## 1T-PtSe₂
rev-vdW-DF2 results
remark: without LO-TO splitting
ω_max(Γ): 213 1/cm